DFT results

We ran GGA-PBEsol on the Mg-Ga-Al compound Mg6GaAl (space group P4/mmm) (remark: without LO-TO splitting) and found that its highest-frequency Γ mode without LO–TO splitting is 271 cm-1.